Simulation summary

compound; case; method; remark; standard Gibbs free energy change at 25 °C [kJ mol⁻¹]
the aqueous conversion of [Ca(C2H4O7P2)(H2O)5]²⁻ (pentagonal bipyramidal, singlet, ligand bound by 2 phosphoryl O, protonated at alcohol O) to [Ca(C2H4O7P2)(H2O)4]²⁻ (pentagonal bipyramidal, singlet, ligand bound by 3 phosphoryl O, protonated at alcohol O); "balanced by liquid water; ligand, in any protonation state: 1-hydroxyethane-1,1-diphosphonate"; LC-ωPBE-D3(BJ)/SMD//B3LYP-D4 with no outer waters; not checked against measurements; -6.4